Calculated properties

Mn6Ge2P (space group P-62m), (10-10) surface, 16.4 Å film | r²SCAN | E_surf: 1.7 J/m2
HgZnS2 (mercury zinc sulfide) (space group Pmn2_1), (1 0 0) facet, 9.8 Å film | HSE | E_surf: 0.3 J/m2
Ge9C (space group Imm2), (1 0 0) facet, 7.7 Å film | r2SCAN+D3(BJ) (remark: doubtful: it includes the strain energy of another functional's geometry) | E_surf: 1.2 J/m2
intermetallic Hf2Pt3 (space group I4/mmm), (0 0 1) facet, 14.6 Å film | r²SCAN | E_surf: 2.2 J/m2